Calculated properties

* amorphous indium tin zinc oxide (In:Sn:Zn = 3:1:2 in atomic ratio) with interstitial hydrogen, 145-atom supercell, sample 4, EF at the CBM, referenced to ½H2: HISS (remark: a learned potential made the glass; not checked against measurements) formation energy at the most stable site in charge state +1 -0.83 eV, most-stable-site formation energy (charge -1, only hydridic H counted at -1) 0.71 eV, lowest formation energy over all sites for a hydroxyl next to two trapped electrons at charge -1 -0.36 eV
* CH3CH2CH2C adsorbed on the Si-terminated (112) surface of tetragonal WSi2: RPBE//rev-vdW-DF2 (remark: the same calculation in rev-vdW-DF2 missed its lab check) formation energy w.r.t. CH4(g) + H2(g) 3.68 eV
* interstitial O atom at the commensurate interface between the Si-terminated (111) surfaces of CoSi2 and 3C-SiC, area per solute 1.10 nm², supercell with 9:13 surface cells, rotation angle 13.9°, in-plane strains in SiC of 1.5% and 1.5%: r2SCAN meta-GGA (remark: this method missed its lab check; an idealized interface, with no sites tried inside the SiC; includes a transfer of charge that parted faces wouldn't have) ΔW_sep per solute atom (Rice-Wang), solute on the SiC fracture surface, negative for embrittlement -0.87 eV, ΔW_sep/A, solute on the SiC fracture surface -0.13 J m-2
* Ru (#194), free-standing 1.07 nm thick (0001) film, 5-atomic-layer slab, ordered O adsorption on the top side at a coverage of 7.9 × 10¹⁴ atoms/cm²: r2SCAN meta-GGA (remark: not checked against measurements) oxygen adsorption energy ΔE_ads per adatom (referenced to ½ O2, negative if favorable, without zero-point correction) -2.89 eV
* NO/a-HfO2 with 6.7 surface OH groups per nm², non-dissociative adsorption, θ = 0.84 nm⁻²: r²SCAN+rVV10 (remark: not checked against measurements; one small patch, and a learned potential made the glass) electronic adsorption energy ΔE_ads, exothermic negative -0.45 eV
* O-deficient site (V_O) with added N close to the a-HfO2/a-InGaZn4O7 interface, d_int = 2.7 Å (in a-InGaZn4O7, from interface #1): r2SCAN meta-GGA (remark: one site in one model; includes a wider rearrangement of the stack; a lower structure may be missing; not checked against measurements) reaction energy for defect passivation using N2 molecules as source or sink of atoms, Fermi level at the middle of the amorphous InGaZn4O7 band gap (exothermic negative) 2.71 eV, reaction energy of passivation by NH3 with release of 3/2 H2, Fermi level at midgap of amorphous InGaZn4O7 (negative = exothermic) 3.70 eV
* the gas-phase dissociative ionization e⁻ + ZnMe(vinyl) → Zn(vinyl) + CH3⁺ + 2 e⁻: ωB97M-V//ωB97X-D3(BJ) (remark: not checked against measurements) thermochemical threshold at 0 K 12.96 eV
* Si(111), with one Cl on each top Si atom, after adsorbing 6.9 Cl per nm², 1.15 nm² cell: r²SCAN+rVV10 (remark: a rebuilt layer, which a real surface needn't reach; this method missed its lab check on level shifts) vacuum-level shift ΔE_vac from the unmodified surface, with the slab-interior potential as reference 0.27 eV
* CH3NH* dissociation into CH3* and NH* on the Hf/N-terminated HfN(100) surface: harmonic transition-state theory on rev-vdW-DF2 (remark: this method missed its lab check on barriers; the program warned about an electronic state) log10 of the forward rate constant in s⁻¹ at 200 °C -7.7, log10 of the forward rate constant in s⁻¹ at 300 °C -3.9, log10 of the forward rate constant in s⁻¹ at 400 °C -1.2, lg(k_rev/s⁻¹) at 300 °C, site-normalised, unit coverages -6.8
* gas-phase dissociative ionization e⁻ + Ru(PhEt)(C4H6) → Ru(PhEt) + 1,3-C4H6⁺ + 2 e⁻, PhEt: ethylbenzene, ligand: butadiene: PBE0-D3(BJ)//ωB97X-D3(BJ) (remark: not checked against measurements) thermochemical threshold at 0 K 12.23 eV
* nitrogen substituting for oxygen in amorphous InGaZnO4 generated with a cooling rate of 270 K/ps, where the host O atom was bonded to Zn at 2.00 and 2.00 Å, to In at 2.09 Å and to Ga at 2.26 Å: r2SCAN meta-GGA (remark: a learned potential made the glass; not checked against measurements, and a related check on crystals missed; one site in one model; includes a lasting rearrangement of the glass) (+1/-1) CTL above the VBM 0.88 eV
* a Si dangling bond (backed by three C) near the interface of SiO2 on the polar faces of 4H-SiC, 0.8 Å into the 4H-SiC from interface 1, the Si face, (0001), of 4H-SiC against SiO2, total charge +1, reaction: Si-H + H on an anion → bare Si + H2: HSE06 hybrid DFT (remark: one path at one site in one model; the H2 is bound to the site; this method missed its lab check) forward activation energy 0.90 eV, energy of the transition state relative to the final state 0.33 eV, ΔE_rxn 0.57 eV